{"formula": "Ba3Cu2Au2", "sg": "Immm, #71", "xc": "PBE", "mean atomic volume [Å³/atom]": 30.8}